DFT results

LiAg3Si2O6 (space group Pc, no. 7) was studied in r2SCAN+rVV10, where its compression modulus equals 78 GPa.
ScZrTe6 (space group Pm, no. 6) was studied in r2SCAN+D4, where its compression modulus equals 26 GPa.
Within r2SCAN+rVV10, RbKTe2 (space group Pbam, no. 55) is found to have a compression modulus of 17 GPa.
Within r²SCAN, Ba2Ta5Nb10O32 (space group P-1) is found to have a compression modulus of 142 GPa.
Within r2SCAN+rVV10, Ta2W3GeSi9 (space group I4mm, no. 107) is found to have a compression modulus of 216 GPa.
Within GGA-PBEsol, Zr4N3 (space group P63/mmc) is found to have a compression modulus of 203 GPa.
Within r²SCAN, Be4Al2O7 (space group R3m) is found to have a compression modulus of 221 GPa.
Within GGA-PBEsol, ZrTaC2 (space group R-3m, no. 166) is found to have a compression modulus of 290 GPa.
Within r²SCAN, La4MgRu (space group F-43m, no. 216) is found to have a compression modulus of 45 GPa.
Within r2SCAN+U, AlV3O6F2 (space group Pmma, no. 51) is found to have a compression modulus of 157 GPa.
NaCd2AlTe4 (space group I-42m, no. 121) was studied in r²SCAN, where its compression modulus equals 34 GPa.
TiAgIn (space group F-43m, no. 216) was studied in r²SCAN, where its compression modulus equals 98 GPa.
PaTcGe (space group Pnma) was studied in GGA-PBEsol, where its compression modulus equals 159 GPa.
Within r²SCAN, LaIrSi3 (space group I4mm, no. 107) is found to have a compression modulus of 129 GPa.
Co4Rh2O9 (space group P-3c1) was studied in r²SCAN, where its compression modulus equals 268 GPa.
BaWC2 (space group Pnma, no. 62) was studied in r²SCAN, where its compression modulus equals 83 GPa.
Within r²SCAN, Nb3VNi2 (space group Fmm2, no. 42) is found to have a compression modulus of 187 GPa.
Within r2SCAN+U, SmCuO3 (space group Pnma, no. 62) is found to have a compression modulus of 131 GPa.
Within r²SCAN, TiPd5Hg2 (space group P4/mmm, no. 123) is found to have a compression modulus of 158 GPa.
Within r²SCAN, WMoB4 (space group Pmmn, no. 59) is found to have a compression modulus of 309 GPa.
Within r²SCAN, BaPbLa2Ga2O8 (space group P-1, no. 2) is found to have a compression modulus of 96 GPa.
Experimentally, GeTe (R3m) has a bulk modulus of 49.9 GPa. α-GeTe (space group R3m, no. 160) was studied in r²SCAN, where its compression modulus equals 32 GPa.
Within r²SCAN, Mn2CoSn (space group Imm2, no. 44) is found to have a compression modulus of 101 GPa.
Within r²SCAN, Cu3AuBe4 (space group R3, no. 146) is found to have a compression modulus of 151 GPa.
Within r²SCAN, Li3Pd2Be13 (space group P-6m2, no. 187) is found to have a compression modulus of 106 GPa.
HfTi3Nb4 (space group P-4m2, no. 115) was studied in GGA-PBEsol, where its compression modulus equals 144 GPa.
Within r²SCAN, PbSeO3 (space group P4_1, no. 76) is found to have a compression modulus of 38 GPa.
Within r2SCAN+rVV10, Sr9Y2O12 (space group Cmmm, no. 65) is found to have a compression modulus of 95 GPa.
CuPd4O5 (space group P4_2/m, no. 84) was studied in r2SCAN+U, where its compression modulus equals 176 GPa.
In2TeSe4 (space group I4/m, no. 87) was studied in r2SCAN+rVV10, where its compression modulus equals 25 GPa.
Experimentally, WO3 (P21/c) has a bulk modulus of 27 GPa. WO3 (space group P63) was studied in r2SCAN+U, where its compression modulus equals 52 GPa.
SrN4 (space group Pnma, no. 62) was studied in r²SCAN, where its compression modulus equals 53 GPa.